DFT results

mBJ predicts that BaSrHf2O6 (space group Amm2) (+1% biaxial strain in the (001) plane) has an electron band mass of 0.54 m_e. LDA gives S1 Se5 Sn3 (space group P3m1, #156) an electron band mass of 0.28 m_e. RPBE predicts that PbBi2SnO6 (space group R3) (+2% biaxial strain in the (10-10) plane, other dimensions held) (remark: doubtful: the k-points may have missed a band edge, or a crossing of bands) has an electron band mass of 0.90 m_e. SCAN gives Ag1 Cl6 Cs2 Ga1 (space group P-3m1, #164) (+2.4% strain along [0001], no Poisson relaxation) an electron band mass of 0.79 m_e.